Computed values

A C atom (in C6H18HfN3; bonded to 3 H and N; C-N 1.47 Å; one of 5 alike) of the adsorbed product of the step Hf(NMe2)4 → Hf(NMe2)3* + NMe2* on bare (110)-oriented tantalum surface (adsorbed at a surface density of 0.81 × 10¹⁴ per cm²) was studied in r2SCAN on r2SCAN+rVV10 geometries (remark: the product may have lower forms), where its ground-state QTAIM charge of C equals 0.25 e, its net Bader charge of the core-ionized carbon atom, core-hole charge included equals -0.82 e, its number of electrons gained by the adsorbate on core-hole formation from Bader analysis, which overestimates the charge transfer equals 0.61 and its range of initial-state C 1s core-level shifts among like atoms (max − min) equals 0.34 eV.